Simulation summary

Me2S2 adsorbed on bare Cu(111), coverage 1.14 per nm², reacted: split into 2 × CH3S (on Cu), 1 S-S bond opened
functional: r²SCAN+rVV10
remark: this method missed its lab check; other products may be lower
adsorption energy of the reacted state relative to the gas-phase molecule (negative if exothermic): -2.72 eV

NH₂ on Ge(100)-(2×1) with each dimer atom capped by a single H, coverage 0.78 per nm², reacted: NH3 (with H from the surface, unbound)
functional: HSE06-D3//r²SCAN+rVV10
remark: not checked against measurements; other products may be lower
adsorption energy of the reacted state relative to the gas-phase molecule (negative if exothermic): -2.00 eV

butanal adsorbed on dried amorphous SiO2, with strained, exposed Si and 1.4 free OH per nm², coverage 0.69 per nm², reacted: its O on 1 Si, 1 of its C on 1 O, inserted into a surface bond, and in the surface 1 Si-O bond opened
functional: HSE06-D3//r²SCAN+rVV10
remark: the same calculation in r2SCAN+rVV10 missed its lab check; one small patch, and a learned potential made the glass; the surface is metastable, as it has a lower form; other products may be lower
adsorption energy of the reacted state relative to the gas-phase molecule (negative if exothermic): -2.52 eV

CF₃COOH on 1 ML H-capped Si(111) (one H atop each top Si), coverage 0.87 per nm², reacted: C2H2O2F3 (with H from the surface, on Si)
functional: r²SCAN+rVV10
remark: not checked against measurements; other products may be lower
adsorption energy of the reacted state relative to the gas-phase molecule (negative if exothermic): -1.44 eV

Sn(NMe2)4 adsorbed on bare TiN(100), coverage 0.86 per nm², reacted: split into SnC6H18N3 (on Ti) and C2H6N (on Ti), 1 Sn-N bond opened
functional: r²SCAN+rVV10
remark: this method missed its lab check; other products may be lower
adsorption energy of the reacted state relative to the gas-phase molecule (negative if exothermic): -4.68 eV

ZrCp(NMe2)3 adsorbed on bare AlN(10-10), coverage 0.59 per nm², reacted: split into ZrC9H17N2 (on Al and N) and C2H6N (on Al), 1 Zr-N bond opened
functional: ωB97M-V//r²SCAN+rVV10
remark: not checked against measurements; other products may be lower
adsorption energy of the reacted state relative to the gas-phase molecule (negative if exothermic): -5.72 eV

F₂ adsorbed on chlorinated m-HfO₂(1̄11) (2.3 nm⁻² terminal Cl, 6.9 nm⁻² bridging Cl), coverage 0.76 per nm², reacted: split into 2 × F (on Hf), 1 F-F bond opened
functional: r²SCAN+rVV10
remark: not checked against measurements; other products may be lower
adsorption energy of the reacted state relative to the gas-phase molecule (negative if exothermic): -4.94 eV

SiI₄ on clean anatase TiO₂(101), coverage 0.86 per nm², reacted: split into SiI3 (on O and Ti) and I (on Ti), 1 I-Si bond opened
functional: ωB97M-V//r²SCAN+rVV10
remark: not checked against measurements; other products may be lower
adsorption energy of the reacted state relative to the gas-phase molecule (negative if exothermic): -1.95 eV